Computed values

At the MACE-MPA-0 (machine-learned potential) level, Ni9AuSn2 (space group P-3m1, No. 164) shows a second-order elastic constant C11 of 254.9 GPa, a second-order elastic constant C12 of 139.2 GPa, a second-order elastic constant C13 of 104.5 GPa, a second-order elastic constant C33 of 275.6 GPa and a second-order elastic constant C44 of 20.62 GPa.
According to WC, In2SnAs (space group P6_3/mmc, No. 194) has a calculated band gap of 0.00 eV.
At the DFT (r2SCAN) level, RhPd (space group I41/amd) shows a lattice parameter a of 3.856 Å, a unit-cell edge length c of 7.713 Å, a ρ of 12.13 g/cc, a mean NN distance of 2.726 Å, a smallest first-neighbour distance of palladium of 2.726 Å and a longest center-to-vertex distance in the Pd coordination polyhedron of 2.727 Å.
According to rVV10, CH4N2Se (space group Pmc21) (at 3 GPa) has a volume of 9.9 Å³ per atom.
According to hybrid DFT (HSE06), SnReS4 (space group C2/m, No. 12) has a net magnetization of 0.49 μB/atom.
At the PET-OMat-S (machine-learned potential) level, Sc2CrPd9 (space group P4/mmm, No. 123) shows a second-order elastic constant C44 of 85.44 GPa, a Poisson's ratio νH in the Hill approximation of 0.309, a polycrystalline longitudinal elastic wave velocity vl of 4.703 km/s, a S-wave velocity of the polycrystalline material of 2.473 km/s and a Debye temperature from elastic constants of 329.0 K.
According to HSE06+D3, CSe2 (carbon diselenide) (space group Cmce, No. 64) (at 1 GPa) has a ρ of 3.360 g/cc, a mean NN distance of 1.687 Å and a d_min(C–any atom) of 1.687 Å.
According to MACE-MPA-0 (machine-learned potential), ZrRh5 (space group Cmmm, No. 65) (remark: without LO-TO splitting) has a highest-frequency Γ mode without LO–TO splitting of 195 1/cm.